When Al<sub>2</sub>BGaP<sub>4</sub> in Amm2 is calculated with LAK (remark: doubtful: it includes the strain energy of another functional's geometry), the formation energy is -0.4 eV/atom. We ran HSE06 on BaGe<sub>2</sub>Ir<sub>2</sub>La in P4mm (remark: doubtful: it relaxed to a cell whose proportions differ from the given one's by over 8%) and found that its formation energy is -0.8 eV/atom. We ran MACE-MPA-0 (machine-learned potential) on ordered Ga<sub>0.75</sub>Al<sub>0.25</sub>Sb<sub>0.75</sub>As<sub>0.25</sub> in Cm and found that its formation energy is -0.2 eV/atom. When BaO<sub>2</sub>Sc<sub>2</sub> in I4/mmm is calculated with LDA, the formation energy is -2.5 eV/atom. We ran PBEsol on Co<sub>4</sub>Ir in I4/m and found that its formation energy is 0.0 eV/atom. When CdMgS<sub>3</sub>Zn in Imm2 is calculated with optPBE-vdW, the formation energy is -1.1 eV/atom. We ran LDA on F<sub>6</sub>HfTa in Fm-3m (remark: doubtful: a missing or small moment may come from starting with too little spin, or none) and found that its formation energy is -3.1 eV/atom. When P<sub>2</sub>SSe<sub>2</sub> in R-3m is calculated with LDA, the formation energy is -0.1 eV/atom. We ran r2SCAN+SOC on RuAl2 in I4/mmm and found that its formation energy is -0.8 eV/atom. We ran LDA on MnScAlS2Se2 in P1 and found that its formation energy is -1.1 eV/atom. When ordered Sn<sub>1.5</sub>Ge<sub>1.5</sub>Pb in R3m is calculated with LDA (remark: doubtful: it includes the strain energy of another functional's geometry), the formation energy is 0.2 eV/atom. We ran r2SCAN+D3(BJ) on Al<sub>2</sub>B in P6<sub>3</sub>/mmc and found that its formation energy is 0.2 eV/atom. We ran PET-OMAD-S (machine-learned potential) on In3BN3P in P3m1 and found that its formation energy is -0.1 eV/atom. We ran r2SCAN+rVV10 on ordered In<sub>0.5</sub>Ga<sub>0.25</sub>Al<sub>0.25</sub>Sb in P-4m2 (remark: doubtful: it includes the strain energy of another functional's geometry) and found that its formation energy is -0.2 eV/atom. We ran PBEsol on I<sub>6</sub>InNa<sub>2</sub>Y in R3 and found that its formation energy is -1.3 eV/atom. We ran r2SCAN+SOC on N<sub>2</sub>W<sub>3</sub> in R-3m and found that its formation energy is 0.1 eV/atom. We ran PBEsol on CuH<sub>2</sub>Hf<sub>2</sub> in I4/mmm and found that its formation energy is -0.4 eV/atom. We ran AM05 on TaTiMo2P4 in Amm2 and found that its formation energy is -0.9 eV/atom. When NbRuSi in P4/nmm is calculated with MACE-MPA-0 (machine-learned potential), the formation energy is -0.6 eV/atom. We ran PBEsol on Ga<sub>2</sub>Se<sub>2</sub>Te in Immm and found that its formation energy is -0.3 eV/atom. We ran PBEsol on In<sub>3</sub>Sb<sub>2</sub>Te<sub>6</sub>Y in Cm and found that its formation energy is -0.4 eV/atom. When AgAuCuIn<sub>2</sub> in P3m1 is calculated with r2SCAN, the formation energy is -0.1 eV/atom. We ran HSE06 on ordered ZnS<sub>0.75</sub>Te<sub>0.25</sub> in P-4m2 (remark: doubtful: it includes the strain energy of another functional's geometry) and found that its formation energy is -0.8 eV/atom. We ran r2SCAN on YScO3 in R3c and found that its formation energy is -3.9 eV/atom. When SbScSr in I4/mmm is calculated with r2SCAN, the formation energy is -1.0 eV/atom. We ran PBEsol on ordered Al<sub>0.5</sub>In<sub>1.5</sub>O<sub>3</sub> in R3 and found that its formation energy is -2.0 eV/atom. We ran PET-OMAD-S (machine-learned potential) on ordered Cd<sub>0.25</sub>Zn<sub>0.75</sub>S<sub>0.5</sub>Se<sub>0.5</sub> in P3m1 and found that its formation energy is -0.7 eV/atom. We ran HSE06 on stannite-type Cu<sub>2</sub>HgSe<sub>4</sub>Sn and found that its formation energy is -0.4 eV/atom. Experiment gives O2SSc2 (hexagonal, P63/mmc) a formation enthalpy of -1828 kJ/mol (298 K). When O<sub>2</sub>SSc<sub>2</sub> in P-3m1 is calculated with WC, the formation energy is -3.2 eV/atom. When Ag<sub>3</sub>Mo<sub>2</sub>Pt<sub>3</sub> in Amm2 is calculated with MACE-MPA-0 (machine-learned potential), the formation energy is 0.2 eV/atom. When K3YLu2Te6 in C2/m is calculated with SevenNet-0 (machine-learned potential), the formation energy is -1.4 eV/atom. When Al<sub>4</sub>As<sub>3</sub>BSb<sub>2</sub> in Cm is calculated with r2SCAN, the formation energy is -0.3 eV/atom.